1. Ni (No. 225), vacancy-trapped fluorine, FM, equilibrium vacancies, p(HF) = p(H$_2$) = 1 bar, compound formation neglected: RPBE (remark: not checked against measurements) log₁₀ solubility of F (F/host atomic ratio) at 100 °C -46.4, log₁₀ solubility of F (F/host atomic ratio) at 400 °C -26.9, log₁₀ solubility of F (F/host atomic ratio) at 800 °C -17.8
2. single N-for-O substitution in an amorphous oxide with cation composition In:Ga:Zn = 1:4:1, at an O site with original Ga–O bond lengths of 1.88, 1.89 and 2.00 Å: HSE06 (relaxed in HSE06) (remark: a learned potential made the glass; not checked against measurements, and a related check on crystals missed; one site in one model; may include the glass's own relaxation; includes a lasting rearrangement of the glass) donor ionization energy (+/0) 1.35 eV, transition level ε(+/-) measured from the VBM 1.57 eV, transition level ε(+/0) measured from the VBM 1.72 eV
3. reaction Rh(MeCp)(chd)* + O* → Rh(cyclo[CH2CHCHCHCHCH])(MeCp)* + OH* on Rh(211), chd: 1,3-cyclohexadiene: rev-vdW-DF2 TS C···H distance (bond cleavage) 1.37 Å, H···O distance in the TS geometry (bond making) 1.23 Å, modulus of the imaginary harmonic frequency of the transition structure on a rigid slab 1409 cm^-1, q$_{ads}$(TS), net Bader charge -0.44 e, ZPE correction to the forward barrier -0.10 eV
4. low-density amorphous InGaZnO$_4$ (4.75 g/cm³), O atom (bonded to 2 In and 1 Ga at 1.89 to 2.09 Å), defect-free quenched configuration #6: r2SCAN with semicore states (remark: such values missed their lab check; a learned potential made the glass) ¹⁷O quadrupole coupling constant (C_Q) 4.03 MHz